{"compound": "NiAs-type palladium monotelluride", "system": "Pd-site Ta, sublattice concentration 1/16", "method": "r²SCAN", "density of states within about 0.4 eV of the Fermi energy [states/eV per atom]": 0.556}
{"compound": "Al3Ga2Ba3", "space_group": "P63/mmc", "method": "r²SCAN", "density of states within about 0.4 eV of the Fermi energy [states/eV per atom]": 0.405}
{"compound": "L12 titanium trialuminide", "space_group": "Pm-3m", "system": "Ti-site Ir, 11.1% Ir-doped", "method": "optB88-vdW", "density of states within about 0.4 eV of the Fermi energy [states/eV per atom]": 0.497}
{"compound": "NbIr2Cu", "space_group": "I4/mmm", "system": "Fe substituting for Cu, 20% Fe", "method": "HSE06", "density of states within about 0.4 eV of the Fermi energy [states/eV per atom]": 0.361, "spin polarisation near the Fermi level [%]": -2.43, "total magnetic moment per cell [μ_B]": 3.406, "maximum site-projected spin moment [μ_B]": 3.427}
{"compound": "Mo3W2Nb2C7", "space_group": "P3m1", "system": "Mo-site Ag (site 2 of 3), 16.7% Ag-doped", "method": "HSE06", "density of states within about 0.4 eV of the Fermi energy [states/eV per atom]": 0.256}
{"compound": "Sn2ScBa3O9", "space_group": "P-3m1", "system": "Sn-site Ti, sublattice concentration 1/6", "method": "r²SCAN", "remark": "doubtful", "density of states within about 0.4 eV of the Fermi energy [states/eV per atom]": 0.531, "total magnetic moment per cell [μ_B]": 2.918}
{"compound": "Pd5CuIn2", "space_group": "Pbam", "system": "neutral In vacancy, 32-atom cell", "method": "HSEsol", "density of states within about 0.4 eV of the Fermi energy [states/eV per atom]": 0.271}
{"compound": "CsCl-type InRh", "space_group": "Pm-3m", "method": "optB88-vdW", "density of states within about 0.4 eV of the Fermi energy [states/eV per atom]": 0.555}
{"compound": "Ga2ZnMgSr", "space_group": "I-4m2", "system": "Ga-site Li, sublattice concentration 1/10", "method": "HISS", "density of states within about 0.4 eV of the Fermi energy [states/eV per atom]": 0.376}
{"compound": "Au5Pt4", "space_group": "I4/mmm", "system": "neutral interstitial H atom, cell size N_atoms = 27", "method": "SG4", "density of states within about 0.4 eV of the Fermi energy [states/eV per atom]": 0.725}
{"compound": "MgSrBa2O", "space_group": "P4/mmm", "system": "Ba-site Ca, sublattice concentration 1/12", "method": "HSE03", "density of states within about 0.4 eV of the Fermi energy [states/eV per atom]": 0.670}
{"compound": "In2Pt", "space_group": "Fm-3m", "method": "HSEsol", "density of states within about 0.4 eV of the Fermi energy [states/eV per atom]": 0.361}
{"compound": "NbTi3ZrN5", "space_group": "R3m", "system": "neutral Nb vacancy, cell size N_atoms = 40", "method": "SOGGA", "density of states within about 0.4 eV of the Fermi energy [states/eV per atom]": 0.382}
{"compound": "In3Zn4La2Mg", "space_group": "C222", "method": "HSE06", "density of states within about 0.4 eV of the Fermi energy [states/eV per atom]": 0.317}
{"compound": "Mo2WZrS8", "space_group": "P-6m2", "system": "neutral S vacancy (site 4 of 4), cell size N_atoms = 36", "method": "HSE06", "density of states within about 0.4 eV of the Fermi energy [states/eV per atom]": 0.140}
{"compound": "Ti2Sn", "space_group": "I4/mmm", "method": "r²SCAN", "density of states within about 0.4 eV of the Fermi energy [states/eV per atom]": 0.931}
{"compound": "AgCu2I4", "space_group": "P-42m", "system": "neutral I interstitial, 28-atom cell", "method": "r²SCAN", "density of states within about 0.4 eV of the Fermi energy [states/eV per atom]": 0.736}
{"compound": "CuNiYSi2", "space_group": "I-4m2", "system": "neutral Cu antisite on the Ni site, cell size N_atoms = 25", "method": "r²SCAN+rVV10", "density of states within about 0.4 eV of the Fermi energy [states/eV per atom]": 0.342}
{"compound": "trivanadium tetrasulfide", "space_group": "P63/m", "system": "S-site Cl (4-fold site), sublattice concentration 1/16", "method": "PBEsol", "density of states within about 0.4 eV of the Fermi energy [states/eV per atom]": 0.537}
{"compound": "Ag3CuSb4", "space_group": "Cm", "method": "HSE06", "density of states within about 0.4 eV of the Fermi energy [states/eV per atom]": 0.337}
{"compound": "VTa5CN5", "space_group": "P3m1", "system": "neutral Ta vacancy (site 4 of 5), cell size N_atoms = 48", "method": "PBEsol", "density of states within about 0.4 eV of the Fermi energy [states/eV per atom]": 0.265}
{"compound": "TaRuRh2", "space_group": "Cmcm", "method": "rVV10", "density of states within about 0.4 eV of the Fermi energy [states/eV per atom]": 0.889, "mixing enthalpy with respect to P63/mmc TaRh3 and P63/mmc TaRu3 [meV per atom]": -5.772}
{"compound": "Sc2Ba2Sb2P", "space_group": "I4/mmm", "system": "neutral P antisite on the Sb site, cell size N_atoms = 35", "method": "HSE06", "density of states within about 0.4 eV of the Fermi energy [states/eV per atom]": 0.657}
{"compound": "Zn2Zr3Sc2", "space_group": "R3m", "system": "neutral Zn vacancy (next to 4 Sc, 3 Zn and 4 Zr), cell size N_atoms = 28", "method": "HISS", "density of states within about 0.4 eV of the Fermi energy [states/eV per atom]": 0.500}